Computed values

Task: estimate the DFT (r2SCAN) result for Li$_3$Cu$_3$As$_2$S$_8$ (P$\bar{4}$).
Answer: ΔH$_f$ -0.61 eV atom⁻¹

Task: estimate the DFT (r2SCAN) result for Ba$_6$Gd$_2$Os$_3$O$_{18}$ (C2/m).
Answer: ΔH$_f$ -2.54 eV atom⁻¹

Task: estimate the DFT (r2SCAN) result for Hf$_2$CN (I4$_1$/amd).
Answer: ΔH$_f$ -1.57 eV atom⁻¹

Task: estimate the r2SCAN+rVV10 result for Mg5SiSb2 (R-3m).
Answer: ΔH$_f$ -0.38 eV atom⁻¹

Q: What does DFT (r2SCAN) give for LiAg$_2$AuSi$_2$P$_4$ (C2)?
A: The ΔH$_f$ is -0.25 eV atom⁻¹.

Task: estimate the DFT (r2SCAN) result for BaSnGe (Pnma).
Answer: ΔH$_f$ -0.62 eV atom⁻¹

Task: estimate the DFT (r2SCAN) result for LiLuSi (F$\bar{4}$3m).
Answer: ΔH$_f$ -0.32 eV atom⁻¹

Q: What does r2SCAN+rVV10 give for Nb6SnAs (F4132)?
A: The ΔH$_f$ is -0.35 eV atom⁻¹.

Task: estimate the DFT (r2SCAN) result for Li2Ti3O6 (Fddd).
Answer: ΔH$_f$ -2.99 eV atom⁻¹

Task: estimate the DFT (r2SCAN) result for Ru2VGa (Fm-3m).
Answer: ΔH$_f$ -0.55 eV atom⁻¹

Q: What does r2SCAN+U give for BaCuSi$_2$O$_6$ (I4/mmm)?
A: The ΔH$_f$ is -2.78 eV atom⁻¹.

Task: estimate the DFT (r2SCAN) result for Ca$_2$BiVO$_6$ (Cmc2$_1$).
Answer: ΔH$_f$ -2.71 eV atom⁻¹